Computed values

According to r²SCAN, Pa<sub>4</sub>Co<sub>4</sub>InSn<sub>3</sub> (#215) has an electrical resistivity due to phonon scattering at 300 K in the direction of highest conductivity, calculated with r²SCAN of 126.24 μΩ cm, a maximum-to-minimum directional resistivity ratio from the r²SCAN functional of 1, an electrical resistivity due to phonon scattering at 77 K, calculated with Ziman's formula and the r2SCAN functional of 25.44 μΩ cm, a temperature coefficient of resistivity (TCR) due to electron-phonon scattering at 300 K, calculated with r2SCAN of 0.346 % per K, a Drude momentum relaxation time at T = 300 K calculated with r²SCAN of 10.7 fs and a r2SCAN plasma frequency of 1.91 eV.

According to r²SCAN, Zr<sub>3</sub>SiN (#63) has an electrical resistivity due to phonon scattering at 300 K in the direction of highest conductivity, calculated with r²SCAN of 18.23 μΩ cm.

At the r²SCAN level, NbMo2Ge (P42/mmc) shows an electrical resistivity due to phonon scattering at 300 K in the direction of highest conductivity, calculated with r²SCAN of 21.06 μΩ cm, a maximum-to-minimum directional resistivity ratio from the r²SCAN functional of 1.26, an electrical resistivity due to phonon scattering at 77 K, calculated with Ziman's formula and the r2SCAN functional of 2.59 μΩ cm, a temperature coefficient of resistivity (TCR) due to electron-phonon scattering at 300 K, calculated with r2SCAN of 0.379 % per K, a Drude momentum relaxation time at T = 300 K calculated with r²SCAN of 9.5 fs and a r2SCAN plasma frequency of 4.76 eV.

At the r²SCAN level, Li<sub>4</sub>H (#166) shows an electrical resistivity due to phonon scattering at 300 K in the direction of highest conductivity, calculated with r²SCAN of 10.40 μΩ cm.